Simulation summary

SevenNet-l3i5 (machine-learned potential) gives trigonal Pd7Ag2 (P-31m, No. 162) a C44 of 38.25 GPa, a Poisson's ratio from the Hill-averaged bulk and shear moduli of 0.362, a polycrystalline longitudinal sound velocity of 4.353 km s⁻¹, a transverse elastic wave velocity in the polycrystal of 2.023 km s⁻¹ and a Debye temperature derived from elastic moduli of 269.7 K. HSE predicts that hexagonal BaAl4O7 (P6_3/m, No. 176) has a C44 of 88.48 GPa, a Poisson's ratio from the Hill-averaged bulk and shear moduli of 0.263, a polycrystalline longitudinal sound velocity of 8.249 km s⁻¹, a transverse elastic wave velocity in the polycrystal of 4.680 km s⁻¹ and a Debye temperature derived from elastic moduli of 685.8 K. PET-MAD-S 1.6 (machine-learned potential) gives tetragonal BaPt4Al4 (I4/m, No. 87) a C44 of 33.23 GPa, a Poisson's ratio from the Hill-averaged bulk and shear moduli of 0.329, a polycrystalline longitudinal sound velocity of 4.194 km s⁻¹, a transverse elastic wave velocity in the polycrystal of 2.119 km s⁻¹ and a Debye temperature derived from elastic moduli of 261.1 K. PET-MAD-S 1.6 (machine-learned potential) gives rhombohedral AuCuSn2 (R-3, No. 148) a C44 of 28.45 GPa, a Poisson's ratio from the Hill-averaged bulk and shear moduli of 0.366, a polycrystalline longitudinal sound velocity of 3.400 km s⁻¹, a transverse elastic wave velocity in the polycrystal of 1.561 km s⁻¹ and a Debye temperature derived from elastic moduli of 190.2 K. PET-OMAD-S (machine-learned potential) gives Si2Ge (P43212) a C44 of 45.66 GPa, a Poisson's ratio from the Hill-averaged bulk and shear moduli of 0.225, an empirically estimated Vickers hardness of 6.787 GPa, a polycrystalline longitudinal sound velocity of 5.697 km s⁻¹, a transverse elastic wave velocity in the polycrystal of 3.392 km s⁻¹ and a Debye temperature derived from elastic moduli of 424.7 K. rev-vdW-DF2 predicts that rhombohedral WS2 has a C44 of 16.92 GPa and a Poisson's ratio from the Hill-averaged bulk and shear moduli of 0.212. PET-OMat-S (machine-learned potential) predicts that tetragonal BaSr2In3 (P4/mmm, No. 123) (remark: doubtful: it relaxed to a cell whose proportions differ from the given one's by over 8%) has a C44 of 24.37 GPa and a Poisson's ratio from the Hill-averaged bulk and shear moduli of 0.292. PET-OMat-S (machine-learned potential) predicts that rhombohedral Au3AgSn3 (R-3, No. 148) has a C44 of 7.24 GPa, a Poisson's ratio from the Hill-averaged bulk and shear moduli of 0.413, a polycrystalline longitudinal sound velocity of 2.522 km s⁻¹, a transverse elastic wave velocity in the polycrystal of 0.970 km s⁻¹ and a Debye temperature derived from elastic moduli of 112.7 K. PET-OMat-S (machine-learned potential) gives rhombohedral CdZn4S2Se3 (R3m, No. 160) a C44 of 22.28 GPa, a Poisson's ratio from the Hill-averaged bulk and shear moduli of 0.304, a polycrystalline longitudinal sound velocity of 4.357 km s⁻¹, a transverse elastic wave velocity in the polycrystal of 2.314 km s⁻¹ and a Debye temperature derived from elastic moduli of 269.1 K. MACE-MPA-0 (machine-learned potential) gives tetragonal Fe3Co4 (I4/mmm, No. 139) a C44 of 139.4 GPa, a Poisson's ratio from the Hill-averaged bulk and shear moduli of 0.296, a polycrystalline longitudinal sound velocity of 6.384 km s⁻¹, a transverse elastic wave velocity in the polycrystal of 3.437 km s⁻¹ and a Debye temperature derived from elastic moduli of 504.8 K. r²SCAN gives tetragonal CaZrV2O8 (I-4m2, No. 119) a C44 of 48.13 GPa, a Poisson's ratio from the Hill-averaged bulk and shear moduli of 0.328, a polycrystalline longitudinal sound velocity of 7.559 km s⁻¹, a transverse elastic wave velocity in the polycrystal of 3.824 km s⁻¹ and a Debye temperature derived from elastic moduli of 547.8 K. SevenNet-l3i5 (machine-learned potential) gives NbCo3 (R-3m) a C44 of 51.90 GPa, a Poisson's ratio from the Hill-averaged bulk and shear moduli of 0.378, a polycrystalline longitudinal sound velocity of 5.714 km s⁻¹, a transverse elastic wave velocity in the polycrystal of 2.533 km s⁻¹ and a Debye temperature derived from elastic moduli of 370.6 K. MACE-MPA-0+D3(BJ) (machine-learned potential) predicts that rhombohedral Cd4HgSe5 (R3m, No. 160) has a C44 of 9.39 GPa, a Poisson's ratio from the Hill-averaged bulk and shear moduli of 0.386, a polycrystalline longitudinal sound velocity of 3.117 km s⁻¹, a transverse elastic wave velocity in the polycrystal of 1.345 km s⁻¹ and a Debye temperature derived from elastic moduli of 147.1 K. PET-OMAD-S (machine-learned potential) gives rhombohedral Lu2C3N6 (R32, No. 155) a C44 of 27.81 GPa, a Poisson's ratio from the Hill-averaged bulk and shear moduli of 0.350, a polycrystalline longitudinal sound velocity of 4.986 km s⁻¹, a transverse elastic wave velocity in the polycrystal of 2.394 km s⁻¹ and a Debye temperature derived from elastic moduli of 326.9 K. PET-OMat-S (machine-learned potential) predicts that tetragonal Cu4Si (I4/m, No. 87) has a C44 of 64.58 GPa, a Poisson's ratio from the Hill-averaged bulk and shear moduli of 0.366, a polycrystalline longitudinal sound velocity of 4.960 km s⁻¹, a transverse elastic wave velocity in the polycrystal of 2.278 km s⁻¹ and a Debye temperature derived from elastic moduli of 334.7 K. MACE-MPA-0 (machine-learned potential) predicts that hexagonal CrRh5 (P-62m, No. 189) has a C44 of 100.5 GPa, a Poisson's ratio from the Hill-averaged bulk and shear moduli of 0.292, a polycrystalline longitudinal sound velocity of 6.112 km s⁻¹, a transverse elastic wave velocity in the polycrystal of 3.315 km s⁻¹ and a Debye temperature derived from elastic moduli of 459.8 K.